DFT results

We ran ωB97X-D3(BJ) on gaseous IO⁻ (singlet, anion of: iodine monoxide) and found that its O–I distance is 1.920 Å.
When the reaction Zr* + 4 F* + 3 Zn(C2H5)2(g) → ZrF(C2H5)3(g) + 3 ZnF(C2H5)(g) at the added Zr atom (originally bonded to 6 F) on β-ZrF4(100) with one added ZrF4 unit (1.54 nm² cell) is calculated with RPBE//r2SCAN+rVV10 (remark: r2SCAN+rVV10 missed its lab check on which materials etch), the overall energy of reaction per atom etched is 3.63 eV.
We ran LAK on r2SCAN geometries on an In atom (bonded to 6 O at 2.12 to 2.28 Å) in amorphous In-Ga-Zn oxide (In:Ga:Zn = 2:1:3) (defect-free, quenched sample 1) (remark: such values missed their lab check, which had only other elements; a learned potential made the glass) and found that its C_Q(¹¹⁵In) is -192 MHz.
We ran PBEsol+SOC + Landauer transport on the Σ33 (225)[1-10] symmetric tilt grain boundary in bcc Ta (remark: the same calculation in r2SCAN missed its lab check; may depend on the cell's size) and found that its ASR (area-specific resistance) is 0.660 fΩ m², its mean electron reflectance is 53.9 % and its Landauer conductance per unit area is 0.8171 ×10¹⁵ S/m².
We ran HSE06 on r2SCAN+rVV10 geometries on the defect pyrochlore phase of AgTaO3 (space group F-43m, zero stress) (remark: not checked against measurements; the defect-pyrochlore cell's phonons weren't tested) and found that its calculated VBM–CBM gap is 2.00 eV.
When the first intermediate in the aqueous cleavage of the Ti-N bond of Ti(OH)3-NH2 (a cluster model of the oxidised surface of a nitride of Ti) by HF2⁻ (3 further explicit waters, etchant at 1 mol/L, a path on which the metal first binds the new group; at this point: with the bond whole and a new group other than water on the metal) is calculated with B3LYP-D4/C-PCM, the internuclear distance of the scissile Ti–N bond to the leaving group is 2.191 Å, the new Ti–F bond length is 1.904 Å and the entering group–reaction centre–leaving group bond angle is 150 deg.
We ran HSE06 on Co on Mo's site in free-standing monolayer 2H-MoTe2 (remark: r2SCAN+rVV10 and HSE06 give different structures; such sites, shapes and spins missed their lab check) and found that its dNN(Co–Te), q = 0 is 2.55 Å and its Bader charge of the Co atom in charge state 0 is 0.26 e.
When O-precovered Rh(111) (6.0 O per nm²) with adsorbed O2 (in-plane cell area 1.01 nm²) is calculated with r2SCAN+rVV10//rev-vdW-DF2 (remark: the same calculation in rev-vdW-DF2 missed its lab check on clean surfaces; the slab's lower magnetic state isn't used), the adsorption energy, with more negative values meaning stronger binding is -1.39 eV.